Na2SnS2Te [Imm2]
functional: MGGAC
remark: doubtful
m_h* (harmonic average over directions): 1.012 m0

Co5CuTi6 [Cmmm, #65], biaxially strained by -2% in the (100) plane
functional: PBEsol
first-shell Ti bond distance (max.): 2.588 angstrom
strain component in the direction normal to (100): 2.297 %

delta-Pd2Al3 [P-3m1]
functional: r²SCAN
ΔH_f: -0.81 eV/atom

La3Ni2N6 [I4/mmm, #139]
functional: PBEsol+DMFT
largest long-lived d-shell local moment in the paramagnetic state: 0.000 μ_B
largest instantaneous d-shell magnetic moment: 1.106 μ_B
quasiparticle mass enhancement: 1.036